DFT results

Cr2Ir2CoNi (space group P-1), (2+2) SL
functional: MACE-MPA-0 (machine-learned potential)
arithmetic mean of the Voigt and Reuss shear moduli: 125.0 GPa
aggregate Young's modulus Y (VRH): 320.8 GPa
ν (Hill average): 0.283
longitudinal wave speed cL in a polycrystal: 5.481 km/s
polycrystalline shear wave velocity: 3.013 km/s
elastic Debye temperature θD: 434.6 K

CrHfN2 (space group I41/amd)
functional: GAM
remark: doubtful: it includes the strain energy of another functional's geometry
ΔHf: -0.49 eV per atom